Crystal & System & Functional & Remark & Result \\
\hline
hydroxylated α-Al$_{2}$O$_{3}$(0001) surface bearing 15.3 bridging OH per nm² & reaction O-H* + SiMe2(OMe)2 → O-SiMe2(OMe)* + MeOH (first ligand exchange), 1.37 nm² cell & transition-state theory on HSE06-D3(BJ)//r²SCAN+rVV10 & r2SCAN+rVV10 missed its lab check on barriers; a higher saddle may lie on the way & log10 of the rate constant of crossing the barrier in s⁻¹ (from the adsorbed state, 100 °C) -4.1; log10 of the rate constant of crossing the barrier in s⁻¹ (from the adsorbed state, 200 °C) -0.5; log10 of the rate constant of crossing the barrier in s⁻¹ (from the adsorbed state, 300 °C) 1.8; log10 of the rate constant of crossing the barrier in s⁻¹ (from the adsorbed state, 400 °C) 3.5 \\
Si(111)-(2×2) with adatoms, clean & reaction SiF4(g) → SiF3* + F* (dissociative adsorption; SiF3 goes to the Si rest atom and F to the Si adatom) at an adatom and the nearest rest atom (bare Si and bare Si), 1.54 nm² cell & transition-state theory on HSE06-D3(BJ)//r²SCAN+rVV10 & r2SCAN+rVV10 missed its lab check on barriers & log10 of the rate constant of crossing the barrier in s⁻¹ (from the adsorbed state, 800 °C) 10.2 \\